[r2SCAN+D3(BJ)] CB4Cl6O (R3m), +3% shear strain between [0001] and [11-20] (remark: doubtful: the result may have an error that comes from the set-up or the analysis): me* = 2.30 m_0
[rev-vdW-DF2] As₂S₂Se (R3̄m, No. 166), (0001) in-plane biaxial strain of +0.75%: me* = 0.16 m_0
[r2SCAN+D3(BJ)] CdI2-type nickel dioxide, +3.38% [112̄0]/[11̄00] shear strain (remark: doubtful): me* = 0.79 m_0
[mBEEF] ordered AlGaS₂.₅Se₀.₅ (C2, No. 5): me* = 0.47 m_0
[LDA] KBiSeTe (R3m): me* = 0.14 m_0
[TPSS] ordered Ga₀.₂Al₀.₈P₀.₄As₀.₆ (R3m, No. 160): me* = 0.33 m_0
[MGGAC] CH₇Ga₃O (P1̄, No. 2) (remark: doubtful): me* = 1.35 m_0
[PBEsol] Ga₂Ba₃O₆ (I4/mmm, No. 139), pressurized to 10 GPa: me* = 0.40 m_0
[HLE17] YCuF6 (R-3) (remark: doubtful): me* = 2.26 m_0
[LAK] nitrogen (Immm, No. 71): me* = 2.21 m_0
[rMS-RPBEl] Hg3Be2S5 (R3m): me* = 0.11 m_0
[HSE06] ecandrewsite (zinc metatitanate), +3% (0001) biaxial strain, out-of-plane dimension fixed: me* = 2.85 m_0
[r2SCAN+rVV10] carbon disulphide (P4₂/mnm, No. 136), pressurized to 1.5 GPa: me* = 0.90 m_0
[rVV10] C₉H₇P₃ (P1̄, No. 2): me* = 1.58 m_0
[MS-B86bl] chalcopyrite MgSiP2 (I-42d), -4.5% uniaxial strain along [110]: me* = 0.34 m_0
[r²SCAN] ordered Zn₀.₄Cd₀.₆S₀.₆Se₀.₄ (Imm2, No. 44): me* = 0.14 m_0